| Crystal | Space group | Method | Result |
|---|---|---|---|
| YBi2O3 | P-3m1 | r2SCAN+rVV10 | net magnetic moment 0.0 μB per atom |
| ClOF3 | P-1 | r2SCAN+rVV10 | net magnetic moment 0.0 μB per atom |
| Sc2Mo2C3 | C2/m, No. 12 | DFT (r2SCAN) | root-mean-square Fermi velocity 4.31 10⁵ m/s |
| Na3LuTiO5 | C2, No. 5 | hybrid DFT (HSE06) | calculated band gap 5.3 eV |